DFT results

Crystal & System & Theory & Remark & Result \\
\hline
F-covered monoclinic HfO$_{2}$(-111), 18.3 F atoms/nm² & reaction Hf(hfac)4* → Hf vacancy + Hf(hfac)4(g) at a top Hf atom (originally bonded to already come out onto the surface, 6.3 Å from its site, and has 6 F), reconstructed surface, 1.31 nm² cell & RPBE//r2SCAN+rVV10 & not checked against measurements; crowded by its periodic images; the surface has many rebuilt forms, and lower ones may exist; the surface is metastable, as it has a lower form & desorption energy of the etch product -2.26 eV \\
an adatom of Bi on free-standing monolayer 2H-MoSe2 & - & hybrid DFT (HSE06) & lacks dispersion, which matters here; not checked against measurements & formation energy when neutral (from solid Bi) 2.23 eV \\
tetragonal polymorph of HfO$_{2}$ (P42/nmc) & epitaxially strained to the (001) plane of the polar phase at -3% biaxial strain, in its own lowest-energy orientation & DFT-LDA & the same calculation in r2SCAN+rVV10 missed its lab check & mean static permittivity (at fixed strain) 42.2; static permittivity normal to the film (at fixed strain, with its fourfold axis along the film's normal) 17.6; lowest principal static permittivity (at fixed strain) 17.6; middle principal static permittivity (at fixed strain) 47.5; highest principal static permittivity (at fixed strain) 61.5 \\
amorphous In-Ga-Zn oxide (In:Ga:Zn = 3:1:1) & O atom (bonded to 2 In and 2 Zn; 2.56 Å from the defect) at interstitial H (charge -1; as H on metal; nearest metals In at 1.9 Å, In at 1.9 Å, Ga at 2.7 Å, Zn at 3.0 Å and Zn at 3.0 Å) & DFT (r2SCAN) & not checked against measurements; a learned potential made the glass; usually not the lowest form at this charge; includes a lasting rearrangement of the glass; without the cell's charged background, about 0.2 eV higher per unit of positive charge; with the core hole its sign may differ & initial-state O 1s binding-energy shift (relative to its element's mean in the defect-free film) 0.20 eV; initial-state O 1s binding-energy shift (relative to the same atom without the defect) -0.34 eV \\
amorphous phase of In-Ga-Zn-O with 4:2:3 cation stoichiometry & hydroxyl's H at interstitial H (charge +1) & LAK on r2SCAN geometries & such values missed their lab check, which had only other elements; a learned potential made the glass; some sites aren't minima in HSE06; some sites include a lasting rearrangement of the glass & size of the quadrupole coupling C_Q of ²H (mean over the 6 sites where its O is bonded to 1 In and 2 Zn) 0.249 MHz \\
SiBrCl3 adsorbed on Si-terminated ZrSi2(021) (axes c < a < b) & - & optB88-vdW//rev-vdW-DF2 & the same calculation in rev-vdW-DF2 missed its lab check & adsorption energy (negative if bound) -0.51 eV; formation energy (against HCl(g), SiH4(g), HBr(g) and H2(g)) -3.72 eV \\
isolated neutral Mg–In atom pair & spin treatment: unrestricted, state: lowest found & scalar-relativistic r2SCAN & - & expectation value of S² (1.8 Å apart) 3.76; expectation value of S² (2 Å apart) 0.77; expectation value of S² (2.2 Å apart) 0.77; expectation value of S² (2.4 Å apart) 0.77; expectation value of S² (2.6 Å apart) 0.76; expectation value of S² (2.8 Å apart) 0.76 \\
clean monoclinic WO$_{3}$(001) & ordered monolayer of the carboxylic acid C5H10O2 (R-COOH → RCOO* + H*, R = butyl, H* on a surface anion), packing density 1.84 molecules/nm², 1 per supercell & r2SCAN+rVV10 on rev-vdW-DF2 geometries & not checked against measurements; protons moved, so the layer isn't quite the equation's product & reaction energy per molecule (from the uncoated surface and the gas, negative if favourable) -1.67 eV \\